Formula & Symmetry & System & Method & Remark & Result \\
\hline
BaRh3Sn2 & P6/mmm, no. 191 & (11-20) in-plane biaxial strain of -2% & r2SCAN+SOC & doubtful & average DOS within approximately ±0.2 eV of the Fermi level 0.304 states/eV per atom; E_strained − E_unstrained 12.96 meV atom⁻¹ \\
La3Ni4Ga2 & C2/m, no. 12 & (100) in-plane biaxial strain of +1.6% & HSE06 hybrid DFT & - & average DOS within approximately ±0.2 eV of the Fermi level 0.516 states/eV per atom \\
Mn2NiMoO6 & R3, no. 146 & 6 GPa & DFT (PBEsol) & doubtful & average DOS within approximately ±0.2 eV of the Fermi level 0.524 states/eV per atom; spin polarization around the Fermi energy 43.64 %; largest local magnetic moment (spin contribution) 2.980 Bohr magnetons \\
Nb4Ru5Al & P4/mmm, no. 123 & lattice parameters set to Mo4Ru5Al values & DFT-LDA & - & average DOS within approximately ±0.2 eV of the Fermi level 1.046 states/eV per atom \\
FeCo4Pd & P3m1, no. 156 & - & DFT-LDA & - & average DOS within approximately ±0.2 eV of the Fermi level 0.963 states/eV per atom; spin polarization around the Fermi energy -56.21 %; largest local magnetic moment (spin contribution) 2.602 Bohr magnetons \\
LaLuCu2O5 & Cm, no. 8 & - & mBEEF & - & average DOS within approximately ±0.2 eV of the Fermi level 0.290 states/eV per atom \\
TaNbN & Cm & -0.75% biaxial strain in the (001) plane & r2SCAN meta-GGA & - & average DOS within approximately ±0.2 eV of the Fermi level 0.348 states/eV per atom; average in-plane stress (tensile positive) -3.417 GPa \\
ZrTa2Al4 & I4/mmm & - & r2SCAN meta-GGA & - & average DOS within approximately ±0.2 eV of the Fermi level 0.295 states/eV per atom \\